DFT results

SOGGA run on RuPt₂NiAl₄ (#139), Ag_Ni, 1 in 4 finished: average DOS within approximately ±0.4 eV of the Fermi level = 0.331 states/eV per atom
BEEF-vdW run on Hf₃Ta₄NbC₈ (#10), neutral V_C (next to 3 Hf and 3 Ta), 32-atom cell finished: average DOS within approximately ±0.4 eV of the Fermi level = 0.311 states/eV per atom